Calculated properties

Sr2TaNbN2O4 (P4cc), at 2.5 GPa by DFT-r2SCAN (remark: doubtful) => hole eff. mass (directional harmonic avg.) 0.512 m₀
Al2Ga2S5Se (C2, No. 5), (001) in-plane biaxial strain of -0.75% by DFT-r2SCAN => hole eff. mass (directional harmonic avg.) 0.641 m₀, strain energy 1.441 meV per atom, average in-plane stress (tensile positive) -1.635 GPa
Al2Se3S2 (Cm, No. 8), uniaxial strain ∥ [010]: +2% by r²SCAN+D3(BJ) => hole eff. mass (directional harmonic avg.) 3.405 m₀
Sr5Bi2OTe (P4/mmm, No. 123) by DFT-PBEsol => hole eff. mass (directional harmonic avg.) 0.157 m₀
K3TaSeTe3 (Cm), Cm order with 44% unlike pairs by DFT-r2SCAN => hole eff. mass (directional harmonic avg.) 0.784 m₀, total-energy difference E − E(ordered R3m) 5.380 meV per atom
Al3SbO7 (R3m), on the lattice of Al3PO7 by TASK => hole eff. mass (directional harmonic avg.) 2.164 m₀
C14H10As4 (P-1, No. 2) by rVV10 => hole eff. mass (directional harmonic avg.) 0.832 m₀
Ge2N2O (Imm2, No. 44), (100) in-plane biaxial strain of -1% by PBEsol+D3(BJ) => hole eff. mass (directional harmonic avg.) 1.363 m₀
wurtzite ZnTe (P63mc) by DFT-r2SCAN => hole eff. mass (directional harmonic avg.) 0.282 m₀; vs measured: ZnTe (zincblende, F-43m): hole mass = 0.65 m_e
Sc2S2Se (R-3m) by r²SCAN+D3(BJ) => hole eff. mass (directional harmonic avg.) 0.940 m₀, GH 22.61 GPa, aggregate Young's modulus Y (VRH) 57.19 GPa, elastic modulus C11 120.0 GPa, elastic modulus C12 32.00 GPa
C12H9NOS2 (P21/c, No. 14) by r²SCAN+D3(BJ) => hole eff. mass (directional harmonic avg.) 1.919 m₀
C18H10Cl2 (P-1, No. 2) by DFT (LDA) => hole eff. mass (directional harmonic avg.) 3.301 m₀
Bi2S2Se (Immm, No. 71) by revTPSS => hole eff. mass (directional harmonic avg.) 0.246 m₀
MgMnTeO6 (P312), at 2 GPa by DFT (LDA) (remark: not the ground state) => hole eff. mass (directional harmonic avg.) 2.892 m₀, maximum site-projected spin moment 2.560 μ_B
C18H14O2S2 (P-1, No. 2) by HSE06+D3(BJ) (remark: doubtful) => hole eff. mass (directional harmonic avg.) 1.520 m₀
KInI3 (R3) by DFT-r2SCAN => hole eff. mass (directional harmonic avg.) 0.863 m₀
BaBi2In2O7 (R32, No. 155) by DFT-r2SCAN (remark: doubtful) => hole eff. mass (directional harmonic avg.) 3.047 m₀
K5AgO2Se (P4/mmm, No. 123) by AK13 (remark: doubtful) => hole eff. mass (directional harmonic avg.) 3.454 m₀
F (elemental fluorine) (R-3m, No. 166), under 8 GPa by r²SCAN+D4 (remark: doubtful) => hole eff. mass (directional harmonic avg.) 2.776 m₀
Mg3CdF8 (Cmmm, No. 65), (100) in-plane biaxial strain of -1.5% by DFT-PBEsol (remark: doubtful) => hole eff. mass (directional harmonic avg.) 1.544 m₀
Hf4ZrS6Se4 (P3m1, No. 156) by HLE16 => hole eff. mass (directional harmonic avg.) 0.409 m₀
KAlTe2 (P42/m, No. 84), (001) in-plane biaxial strain of -1.5% by mBJ => hole eff. mass (directional harmonic avg.) 1.099 m₀
HfTiO4 (hafnium titanate) (P-421m, No. 113) by DFT (LDA) => hole eff. mass (directional harmonic avg.) 2.308 m₀
Lu3CuSiSe7 (P63) by DFT-r2SCAN => hole eff. mass (directional harmonic avg.) 0.675 m₀
GaBN2 (P-6m2, No. 187), under 4 GPa by HSE06+D3 (remark: doubtful) => hole eff. mass (directional harmonic avg.) 0.526 m₀
Li4SnSiS6 (Cm, No. 8) by r²SCAN+SOC => hole eff. mass (directional harmonic avg.) 1.146 m₀
AgCNSe (Pnnm, No. 58), under biaxial strain of +2.4% in the (010) plane, other dimensions fixed by DFT-PBEsol => hole eff. mass (directional harmonic avg.) 0.586 m₀, strain energy 2.139 meV per atom, average in-plane stress (tensile positive) 0.728 GPa
Rb4HfS4 (I-42m, No. 121) by rMGGAC => hole eff. mass (directional harmonic avg.) 3.356 m₀
NaCuCdS2 (P3m1, No. 156), under 6 GPa by TASK (remark: doubtful) => hole eff. mass (directional harmonic avg.) 0.481 m₀
Ca2Cu2ZnO2S2 (I4/mmm), +3% biaxial strain in the (100) plane, other dimensions held by DFT-PBEsol => hole eff. mass (directional harmonic avg.) 0.706 m₀, strain energy 14.96 meV per atom, average in-plane stress (tensile positive) 5.417 GPa
Cs2NpI6 (Fm-3m, No. 225) by sX-LDA (remark: doubtful) => hole eff. mass (directional harmonic avg.) 0.903 m₀
ZrTi2GeO8 (Cm, No. 8), under 10 GPa by GLLB-SC => hole eff. mass (directional harmonic avg.) 4.946 m₀